First-principles data

formula; space group; system; functional; mean outward NN displacement Δr around the defect [Å]; maximum change in position of a host atom [Å]
rock-salt lead telluride; -; neutral tellurium-site vacancy, 32-atom cell; PBEsol; -0.117; 0.452
In6PAs5; P3m1; neutral In vacancy (site 1 of 6), 36-atom cell; r²SCAN; -0.301; 0.368
In2Ga2PAs3; Pmm2; neutral arsenic-site vacancy (site 1 of 3), 32-atom cell; PBE; -0.091; 0.567
Ga5AlAs4Sb2; P1; neutral arsenic-site vacancy (site 2 of 4), 24-atom cell; r²SCAN; -0.186; 0.826